A substitutional Ta dopant in germanium (Ge) [No. 164] (1 in 36) was studied in DFT (r2SCAN), where its unit-cell edge length a equals 4.010 angstrom, its cell length c equals 6.624 angstrom and its average bond length at the dopant site (4 nearest neighbors) equals 2.524 angstrom.
Si incorporated on the Zn sublattice (6-fold site) in ordered inverse spinel zinc orthotitanate (1 in 8) was studied in DFT (r2SCAN), where its unit-cell edge length a equals 5.967 angstrom, its cell length c equals 8.306 angstrom, its average bond length at the dopant site (6 nearest neighbors) equals 1.816 angstrom and its ΔV/V (per-atom volumes) equals -1.953 %.
SrZrGe2O7 [No. 5] was studied in hybrid DFT (HSE06), where its unit-cell edge length a equals 7.194 angstrom, its lattice parameter b equals 8.920 angstrom and its cell length c equals 4.863 angstrom.
Fr2AsP2 [No. 69] was studied in DFT (r2SCAN), where its unit-cell edge length a equals 9.858 angstrom, its lattice parameter b equals 10.40 angstrom and its cell length c equals 15.43 angstrom.
I substituting for S (site 2 of 2) in Sc2S3 [Fddd] (1 in 24) was studied in DFT (r2SCAN), where its unit-cell edge length a equals 7.474 angstrom, its lattice parameter b equals 10.40 angstrom, its cell length c equals 22.23 angstrom, its average bond length at the dopant site (4 nearest neighbors) equals 2.940 angstrom and its ΔV/V (per-atom volumes) equals 1.150 %.
Within DFT (r2SCAN), the Cu-Al compound Cu5Al11 [No. 99] is found to have a unit-cell edge length a of 3.870 angstrom and a cell length c of 15.35 angstrom.
Within DFT (r2SCAN), Si incorporated on the Ge sublattice in ordered V3Sn0.5Ge0.5 [No. 200] (1 in 4) is found to have a unit-cell edge length a of 4.832 angstrom, an average bond length at the dopant site (12 nearest neighbors) of 2.631 angstrom and a ΔV/V (per-atom volumes) of -0.398 %.
Within DFT-PBEsol, Br incorporated on the Se sublattice in ordered PbS0.75Se0.25 [No. 2] (1 in 4) is found to have a unit-cell edge length a of 4.209 angstrom, a lattice parameter b of 9.430 angstrom, a cell length c of 11.17 angstrom, an average bond length at the dopant site (6 nearest neighbors) of 3.164 angstrom and a ΔV/V (per-atom volumes) of 0.686 %.
Ni incorporated on the Cu sublattice in CuBS2 [No. 122] (1 in 8) was studied in DFT (r2SCAN), where its unit-cell edge length a equals 4.995 angstrom, its cell length c equals 8.984 angstrom, its average bond length at the dopant site (4 nearest neighbors) equals 2.228 angstrom and its ΔV/V (per-atom volumes) equals -0.373 %.
Bi incorporated on the Sb sublattice in Mg2InSbO6 [No. 146] (14.3% Bi) was studied in hybrid DFT (HSE06), where its unit-cell edge length a equals 5.252 angstrom, its cell length c equals 14.12 angstrom, its average bond length at the dopant site (6 nearest neighbors) equals 2.085 angstrom and its ΔV/V (per-atom volumes) equals 0.664 %.
Within DFT (r2SCAN), Cl incorporated on the P sublattice in ordered Hf0.5Zr0.5As0.5P0.5 [No. 186] (1 in 8) is found to have a unit-cell edge length a of 3.753 angstrom, a cell length c of 12.56 angstrom, an average bond length at the dopant site (6 nearest neighbors) of 2.713 angstrom and a ΔV/V (per-atom volumes) of 0.341 %.
Measurements on Hf3C2Sn (P63/mmc) find a = 3.32, c = 19.61 Å. Within DFT (r2SCAN), 312 MAX phase Hf3C2Sn is found to have a unit-cell edge length a of 3.324 angstrom and a cell length c of 19.70 angstrom.
Y6PSe3S2 [No. 12] was studied in DFT (r2SCAN), where its unit-cell edge length a equals 6.908 angstrom, its lattice parameter b equals 11.97 angstrom, its cell length c equals 7.027 angstrom, its crystallographic density Dx equals 5.236 g/cm³, its ⟨dNN⟩ equals 2.775 angstrom and its angle between the a and c axes of the conventional cell equals 109.1 deg.
B incorporated on the C sublattice in Mg2Ti4CN [No. 164] (1 in 4) was studied in DFT (r2SCAN), where its unit-cell edge length a equals 3.084 angstrom, its cell length c equals 14.75 angstrom, its average bond length at the dopant site (6 nearest neighbors) equals 2.158 angstrom and its ΔV/V (per-atom volumes) equals 0.979 %.
Within DFT (r2SCAN), the hafnium tantalum carbide HfTa3C4 [No. 65] is found to have a unit-cell edge length a of 6.365 angstrom, a lattice parameter b of 9.007 angstrom and a cell length c of 3.181 angstrom.
Zn substituting for Ni in MnFeNi2 [P4/mmm] (1 in 16) was studied in DFT-PBEsol, where its unit-cell edge length a equals 3.490 angstrom, its cell length c equals 3.577 angstrom, its average bond length at the dopant site (12 nearest neighbors) equals 2.520 angstrom and its ΔV/V (per-atom volumes) equals 0.737 %.
Within DFT (r2SCAN), the hafnium tungsten molybdenum nitride HfW3Mo4N8 [No. 6] is found to have a unit-cell edge length a of 5.033 angstrom, a lattice parameter b of 2.874 angstrom, a cell length c of 11.39 angstrom and an angle between the a and c axes of the conventional cell of 90.07 deg.
Within DFT-PBEsol, Ir incorporated on the Co sublattice (site 2 of 3) in Lu-Co compound LuCo3 [No. 12] (1 in 27) is found to have a unit-cell edge length a of 8.402 angstrom, a lattice parameter b of 4.850 angstrom, a cell length c of 8.441 angstrom, an average bond length at the dopant site (6 nearest neighbors) of 2.471 angstrom and a ΔV/V (per-atom volumes) of 1.027 %.
Hg incorporated on the Na sublattice in sodium silver fluoride NaAgF2 [No. 166] (1 in 7) was studied in DFT (r2SCAN), where its unit-cell edge length a equals 3.282 angstrom, its cell length c equals 19.98 angstrom, its average bond length at the dopant site (6 nearest neighbors) equals 2.434 angstrom and its ΔV/V (per-atom volumes) equals 3.837 %.
Within r2SCAN+rVV10, LaCu2Sb2S2O4 [No. 69] is found to have a unit-cell edge length a of 5.391 angstrom, a lattice parameter b of 5.400 angstrom and a cell length c of 23.81 angstrom.
Pb incorporated on the Ir sublattice in iridium(III) sulfide (Ir2S3) [No. 60] (1 in 16) was studied in DFT (r2SCAN), where its unit-cell edge length a equals 8.591 angstrom, its lattice parameter b equals 6.077 angstrom, its cell length c equals 6.236 angstrom, its average bond length at the dopant site (6 nearest neighbors) equals 2.641 angstrom and its ΔV/V (per-atom volumes) equals 3.019 %.
the hafnium zirconium tin selenide Hf2ZrSnSe8 [No. 156] was studied in r2SCAN+D3(BJ), where its unit-cell edge length a equals 3.783 angstrom and its cell length c equals 24.81 angstrom.
Within DFT (r2SCAN), Sc5Ru4Pt [P4/mmm] is found to have a unit-cell edge length a of 3.208 angstrom, a cell length c of 16.05 angstrom, a crystallographic density Dx of 8.284 g/cm³, a ⟨dNN⟩ of 2.752 angstrom and a minimum atomic pair distance r_min of 2.718 angstrom.
Li incorporated on the Nb sublattice (5-fold site) in γ-Nb4N3 (1 in 20) was studied in DFT (r2SCAN), where its unit-cell edge length a equals 4.383 angstrom, its cell length c equals 8.604 angstrom, its average bond length at the dopant site (5 nearest neighbors) equals 2.167 angstrom and its ΔV/V (per-atom volumes) equals -0.695 %.